{"formula": "Cu2TeSe3", "sg": "Cc", "xc": "WC", "effective mass of electrons [mₑ]": 0.47}
{"formula": "Sn3GeSSe7", "sg": "P3m1", "case": "point defect Br(Se) (site 6 of 7), 1 out of 21", "xc": "r2SCAN+D3(BJ)", "lattice constant a [angstrom]": 3.756, "c-axis length [angstrom]": 24.75, "average distance from the dopant site to its 3 nearest neighbors [angstrom]": 2.886, "volumetric strain based on volume per atom [%]": 0.661}
{"formula": "SeS", "sg": "P212121", "case": "Sb substituting for Se (site 2 of 2), 1 in 16", "xc": "rVV10", "total spin moment m_s of the cell [μ_B]": 1, "highest spin moment of any atom [μ_B]": 0.227}
{"formula": "CsCl-type CoSi", "sg": "Pm-3m", "case": "In substituting for Co, 12.5% In", "xc": "HSE06", "average DOS within approximately ±0.4 eV of the Fermi level [states/eV per atom]": 0.218, "spin polarization P close to the Fermi level [%]": 6.52, "highest spin moment of any atom [μ_B]": 0.931}